Computed values

Formula & System & Functional & Ionization potential [eV] \\
\hline
MgP$_{2}$SnS$_{6}$ & two-dimensional structure, biaxially strained in plane by -1.6% & HSE06@PBE & 6.0 \\
GaIn$_{3}$Te$_{2}$Se$_{2}$ & two-dimensional structure, uniaxial strain of +2% in the sheet plane, transverse to the shortest primitive vector & HSE06 & 6.1 \\